DFT results

ωB97M-V//ωB97X-D3(BJ) run on dissociative electron attachment to gas-phase WSCl yielding Cl⁻ and WS (remark: not checked against measurements; a ground state's spin is unsure) finished: thermochemical onset at 0 K = 1.06 eV
B2GP-PLYP-D3(BJ)//ωB97X-D3(BJ) run on gas-phase ion-pair formation e⁻ + InH3(PMe3) → InH2(PMe3)⁺ + H⁻ + e⁻ (remark: not checked against measurements) finished: thermochemical onset at 0 K = 7.72 eV